Simulation summary

[r2SCAN on HSE06 geometries] AlN, N vacancy paired with the H interstitial (V_N–H_i), charge -1, spin 1/2, about C1 symmetry, nucleus: Al with 1 H at 1.65 Å and 3 N at 1.94 to 1.96 Å, 3.08 Å from the atom with the most spin, mean of 2 alike (remark: the isotropic part lacks core polarization): a_iso(²⁷Al) = 98.9 MHz, ²⁷Al anisotropic hyperfine constant b (A∥ = a + 2b) = 10.1 MHz
[PBEsol on HSE06 geometries] alpha-Al2O3 (No. 167), As at the Al position (AsAl), charge -1, spin 1/2, about C3 symmetry, nucleus: Al with 6 O at 1.79 to 1.99 Å, 3.94 Å from the atom with the most spin, mean of 3 alike (remark: the isotropic part lacks core polarization): a_iso(²⁷Al) = 2.47 MHz, ²⁷Al anisotropic hyperfine constant b (A∥ = a + 2b) = 0.42 MHz